{"formula": "CdPbTeO6", "sg": "#149", "xc": "DFT-PBEsol", "remark": "doubtful", "hole mass (harmonic mean over directions) [m_e]": 1.467}